DFT results

According to HSE12, Al3PAs2 in I-4m2 has a calculated direct gap E_g,dir of 2.772 eV.